{"compound": "2-atom zinc nucleus on the clean AlN(10-10) surface", "system": "lowest form found, unreacted with the surface", "method": "rev-vdW-DF2", "remark": "the same calculation in r2SCAN+rVV10 missed its lab check; a cluster changed between flat and heaped in this method; the heaped form may be barely stable, or a saddle", "binding energy per atom relative to isolated adatoms (positive = bound) [eV]": -0.02, "reaction energy for cluster(N) → cluster(N−1) + isolated adatom, all adsorbed [eV]": -0.05, "formation energy per metal atom (reference: bulk metal) [eV]": 0.38, "per-atom atomisation energy of the adsorbed cluster into gas-phase atoms, leaving the clean slab [eV]": 0.73}